Simulation summary

| crystal | space group | functional | remark | elastic constant C11 [GPa] | elastic constant C12 [GPa] | elastic constant C44 [GPa] |
|---|---|---|---|---|---|---|
| RhHf3 | #223 | PET-OMat-S (machine-learned potential) | doubtful: the cell is unstable against strain in DFT | 162.2 | 112.8 | -31.80 |